crystal	space group	case	theory	remark	result
amorphous 2:1:2 indium-gallium-zinc oxide	-	O atom (bonded to 3 In; 2.54 Å from the defect) at an O vacancy (charge 0; the missing O was bonded to 3 In and 1 Zn; nearest metals In at 1.7 Å, Zn at 1.8 Å, In at 2.1 Å, In at 2.6 Å and Zn at 3.5 Å)	DFT-r2SCAN	not checked against measurements; a learned potential made the glass; with the core hole its sign may differ	initial-state O 1s core-level binding energy shift relative to the O average in the defect-free film -0.34 eV; defect-induced initial-state shift in the O 1s binding energy of the same atom 0.25 eV
3-layer stack of α-In2Se3 (fourfold side down) in AbBcA CaAbC BcCaB stacking	-	sites labeled bottom to top, uppercase for anions and lowercase for cations	optB86b-vdW	not checked against measurements; rough, as the gap is nearly or fully closed	average electrostatic potential at the atoms of layer 2 relative to those of layer 1 (layers numbered from the bottom) -656.3 mV; average electrostatic potential at the atoms of layer 3 relative to those of layer 2 (layers numbered from the bottom) -609.6 mV
α-Al2O3	R-3c	interstitial Ni, net spin 1 μB at charge +1 and 0 μB at charge 0	DD-r2SCAN	one vibration describes it poorly; such values missed their lab check	Huang–Rhys factor on the q = +1 potential energy surface, starting from the q = 0 structure 75; effective phonon energy ħΩ in charge state +1, along the +1/0 configuration coordinate 30 meV; Huang–Rhys factor on the q = 0 potential energy surface, starting from the q = +1 structure 58; effective phonon energy ħΩ in charge state 0, along the +1/0 configuration coordinate 30 meV; emission bandwidth at 0 K for hole capture by a center of charge 0 0.58 eV
gaseous CoCl2(NH2)	-	name: amidodichlorocobalt	G0W0@ωB97X-D3(BJ)//ωB97X-D3(BJ)	not checked against measurements	negative of the energy of occupied level 19 relative to vacuum, counted from the highest, degenerate levels grouped 15.2 eV; negative of the energy of occupied level 20 relative to vacuum, counted from the highest, degenerate levels grouped 15.6 eV; negative of the energy of occupied level 21 relative to vacuum, counted from the highest, degenerate levels grouped 16.7 eV; negative of the energy of occupied level 22 relative to vacuum, counted from the highest, degenerate levels grouped 17.8 eV; negative of the energy of occupied level 23 relative to vacuum, counted from the highest, degenerate levels grouped 18.1 eV; negative of the energy of occupied level 24 relative to vacuum, counted from the highest, degenerate levels grouped 24.4 eV